Computed values

Crystal	System	Method	Remark	Initial mean ICOHP of intact Ga–N backbonds, surface Ga later bonded to 1 added F [eV]	avg. ICOHP (Ga–N back bonds, intact), after modification, surface Ga bound to 1 added F [eV]
GaN(10-10), with one OH on each top Ga and one H on each top N, after replacing 1.0 OH per nm² by F	0.99 nm² cell	r²SCAN+rVV10	from a provisional projection	-5.52	-5.68